First-principles data

In-doped monoclinic ZrO2 (P21/c) with In on 6.25% of cation sites and charge-compensating vacancies on 1.56% of O sites, lattice-matched to the polar phase's (001) plane under +2% biaxial strain, own minimum-energy orientation, cation disorder from a single Zr30In2O63 SQS
functional: r2SCAN+rVV10
remark: not checked against measurements
average clamped static dielectric constant: 19.3
strain-clamped static permittivity along the film normal, with both the long axis and the twofold axis in the plane of the film: 21.7
mean electronic dielectric constant: 4.80
lowest principal low-frequency permittivity at constant strain, electronic plus ionic: 16.2
intermediate principal component of the static permittivity tensor (clamped): 19.9
largest eigenvalue of the static dielectric tensor at fixed strain: 21.7

tetragonal (P42/nmc) Hf0.5Zr0.5O2 with uncompensated O vacancies on 3.12% of the O sites, no applied stress, one SQS realization with cell contents Hf16Zr16O62
functional: DFT-PBEsol
remark: the same calculation in r2SCAN+rVV10 missed its lab check
average clamped static dielectric constant: 64.5
lowest principal low-frequency permittivity at constant strain, electronic plus ionic: 19.3
intermediate principal component of the static permittivity tensor (clamped): 86.2
largest eigenvalue of the static dielectric tensor at fixed strain: 87.9

tetragonal (P42/nmc) HfO2 with Mg on 6.25% of the cation sites and compensating vacancies on 3.12% of the O sites, clamped to the polar phase's (111) plane at 0% biaxial strain, in its own lowest orientation, one quasi-random Hf30Mg2O62 cell
functional: DFT (LDA)
remark: the same calculation in r2SCAN+rVV10 missed its lab check; the tetragonal cell is distorted, and is tetragonal only on average
average clamped static dielectric constant: 31.8
static κ normal to the film at fixed strain, fourfold axis about 55° off the film normal: 31.8
lowest principal low-frequency permittivity at constant strain, electronic plus ionic: 20.2
intermediate principal component of the static permittivity tensor (clamped): 33.4
largest eigenvalue of the static dielectric tensor at fixed strain: 41.8

monoclinic (P21/c) HfO2 where Ta occupies 6.25% of the cation sites and N occupies 3.12% of the anion sites, no applied stress, one SQS realization with cell contents Hf30Ta2O62N2
functional: r2SCAN+rVV10
average clamped static dielectric constant: 18.0
lowest principal low-frequency permittivity at constant strain, electronic plus ionic: 14.5
intermediate principal component of the static permittivity tensor (clamped): 19.2
largest eigenvalue of the static dielectric tensor at fixed strain: 20.3

monoclinic P21/c phase of ZrO2 with 12.5% of its cations replaced by cerium atoms grouped on neighbouring sites, fully relaxed Zr28Ce4O64 supercell
functional: DFT-r2SCAN
average clamped static dielectric constant: 22.0
lowest principal low-frequency permittivity at constant strain, electronic plus ionic: 18.8
intermediate principal component of the static permittivity tensor (clamped): 22.5
largest eigenvalue of the static dielectric tensor at fixed strain: 24.8

P21/c monoclinic ZrO2 with 12.5% La and 6.25% Si cation-site substitution and 3.12% compensating O-site vacancies, no applied stress, one SQS realization with cell contents Zr26La4Si2O62
functional: DFT (LDA)
average clamped static dielectric constant: 20.2
lowest principal low-frequency permittivity at constant strain, electronic plus ionic: 18.0
intermediate principal component of the static permittivity tensor (clamped): 20.3
largest eigenvalue of the static dielectric tensor at fixed strain: 22.3

polar orthorhombic (Pca21) ZrO2 with Ti on 12.5% of the cation sites, (111) film at +2% biaxial strain, one quasi-random Zr28Ti4O64 cell
functional: DFT-PBEsol
remark: not checked against measurements
average clamped static dielectric constant: 37.9
static dielectric constant perpendicular to the film plane at constant strain: 40.3
mean electronic dielectric constant: 5.68
static dielectric constant along the long a axis at fixed strain: 25.3
ε22^S (static): 40.8
static dielectric constant parallel to the polarization axis c at constant strain: 47.7

tetragonal Hf0.5Zr0.5O2:Ti (P42/nmc, Ti at 6.25% of cations), lattice-matched to the polar phase's (111) plane under -3% biaxial strain, own minimum-energy orientation, cation disorder from a single Hf15Zr15Ti2O64 SQS
functional: DFT (LDA)
remark: the same calculation in r2SCAN+rVV10 missed its lab check; the tetragonal cell is distorted, and is tetragonal only on average; linear only in small fields
average clamped static dielectric constant: 23.5
static κ normal to the film at fixed strain, fourfold axis about 55° off the film normal: 21.5
lowest principal low-frequency permittivity at constant strain, electronic plus ionic: 17.3
intermediate principal component of the static permittivity tensor (clamped): 24.8
largest eigenvalue of the static dielectric tensor at fixed strain: 28.4